Hf6C4P (Cmcm) was studied in r²SCAN, where its first-neighbor distance r(Hf–C) equals 2.22 Å and its first-neighbor distance r(Hf–P) equals 2.58 Å.
Mg5FeRh6 (Immm) was studied in r²SCAN, where its density of states at the Fermi level equals 0.46 per eV per atom.
Within r²SCAN+U, CrMoO4F (P4/nmm) is found to have an E_hull of 21 meV per atom and a ρ_calc of 4.18 g/cm³.
C13H7F6N5 (C2/c) was studied in r²SCAN+rVV10, where its DOS effective mass m_d* of the conduction band equals 4.1 m0, its electron effective density of states (Nc) at 300 K equals 2.1e+20 per cm³, its ΔE to next CB equals 0.00 eV, its effective mass of a hole (m*_h) equals 15 m0, its hole density-of-states effective mass equals 11 m0 and its N_v at 300 K equals 9.3e+20 per cm³.